DFT results

MS-PBEl gives monoclinic Cd2 K2 O1 Se2 (#12) ((010) in-plane biaxial strain of +3%, no out-of-plane cell relaxation) a calculated minimum direct band gap of 1.547 eV.

r2SCAN predicts that orthorhombic C1 N1 Ti2 (#59) has a λe-ph of 0.407 and an electronic mean free path ℓ at room temperature of 7.587 nm.